Computed values

At the DD-PBE0 on HSE06 geometries level, the Ca-Si pair (CaZr–SiZr) in m-zirconium oxide (charge -1, spin 1/2, about C1 symmetry, nucleus: Zr with 7 O at 2.07 to 2.26 Å, 2.26 Å from the atom with the most spin) (remark: this charge is never the stable one) shows a quadrupole coupling eQVzz/h of ⁹¹Zr of -34.8 MHz and a net spin on the atom (in its Voronoi cell) of -0.015 electrons.